Q: What does HSE06@PBE give for a freestanding sheet of cadmium diiodide (CdI₂)?
A: The calculated lowest direct bandgap is 3.540 eV.